r²SCAN gives cubic calcium metastannate (spin polarisation off) an enthalpy of formation of -2.33 eV/atom.
r2SCAN+rVV10 predicts that orthorhombic thallium yttrium telluride (TlY3Te2) (Immm) has a modulus of rigidity (G) of 34 GPa and a modulus of elasticity of 85 GPa.
RPBE predicts that the (0001) face of hexagonal ZrTe (zirconium monotelluride) (P-6m2) has a hydrogen adsorption energy calculated with the RPBE functional of -0.88 eV.
r²SCAN gives monoclinic Cu2ZnSiTeSe3(001) (Cm) (remark: may be polar) a surface energy σ of 0.87 J/m^2.